Simulation summary

| Compound | Space group | System | Method | Remark | ⁶⁹Ga quadrupolar coupling constant CQ [MHz] | ∫(ρ↑ − ρ↓) dV over the atom's Voronoi cell [electrons] |
|---|---|---|---|---|---|---|
| beta-Ga2O3 | - | As-on-O substitution, charge 0, spin 1/2, on the O site with 3 Ga at a mean 1.91 Å, about Cs symmetry, nucleus: Ga with 3 O at 1.83 to 1.84 Å and 1 As at 2.26 Å, 2.26 Å from the atom with the most spin | r2SCAN on HSE06 geometries | this charge is never the stable one | -5.61 | 0.008 |
| monoclinic Ga1 In1 O4 Zn1 | P2/m | complex of a Li-on-Zn substitution and a N-on-O substitution, Ga and Zn ordered in rows, charge +3, spin 1/2, on the O site with 2 Ga and 2 Zn at a mean 1.99 Å, about C1 symmetry, nucleus: Ga with 5 O at 1.84 to 2.11 Å, 2.67 Å from the atom with the most spin | DD-PBE0 on HSE06 geometries | - | 28.5 | 0.007 |
| wurtzite GaN | P63mc | complex of a B-on-Ga substitution and a Ga vacancy, charge -2, spin 1/2, about C1 symmetry, nucleus: Ga with 4 N at 1.94 to 2.00 Å, 3.25 Å from the atom with the most spin | r2SCAN on HSE06 geometries | - | -6.73 | -0.002 |